DFT results

Experimentally, NaSi3BO8 (P-1) has a bulk modulus of 69 GPa (reedmergnerite, single crystal, high-pressure X-ray diffraction).
Q: What does BLYP give for NaSi3BO8 (space group P-1)?
A: The bulk modulus K is 67 GPa.

Experiment gives LaAlO3 (R-3c) a band gap of 5.6 eV (perovskite).
Task: estimate the PBE0 result for rhombohedral LaAlO3 (space group R-3c, rhombohedral).
Answer: calculated minimum direct band gap 6.25 eV